Formula, Space group, System, Functional, Result
TiSnO4, Cmmm, superlattice with 3/3 periodicity, DFT (PBEsol), ρ 5.651 g/cm³; ⟨d_NN⟩ 1.975 Å; lattice parameter along the a axis 6.614 Å; length of lattice vector b 6.620 Å; c-axis length 9.285 Å; average distance between Ti and its 6 nearest neighbours 1.969 Å
CsK3Cd4Sb4, P2/m, -, DFT (PBE), ρ 4.355 g/cm³; ⟨d_NN⟩ 3.163 Å; length of lattice vector b 4.879 Å; c-axis length 10.94 Å; cell angle beta (conventional cell) 90.44 °; average distance between Cd and its 3 nearest neighbours 2.826 Å